A C atom (in C6H17HfN2Se; bonded to 3 H and N; one of 2 alike) of the adsorbed product of the step O-Hf(NEtMe)3* + H2Se → O-Hf(NEtMe)2(SeH)* + HNEtMe (earlier: Hf(NEtMe)4 binds at O-H and loses NEtMe as HNEtMe) on α-cristobalite SiO2(101) surface with 4.9 single silanol groups per nm² (at a coverage of 0.61/nm²) was studied in r2SCAN ΔSCF on r2SCAN+rVV10 geometries (remark: not checked against measurements; the product may have lower forms), where its C 1s CLS (reference: C bound to 3 H and 1 N in gas-phase TEMAHf) equals -0.14 eV, its carbon 1s chemical shift (initial-state part only) vs. C bonded to 3 H and N in gas-phase tetrakis(ethylmethylamino)hafnium equals 0.26 eV and its screening contribution to the C 1s binding energy shift with respect to C bound to 3 H and N in gaseous TEMAH equals -0.40 eV.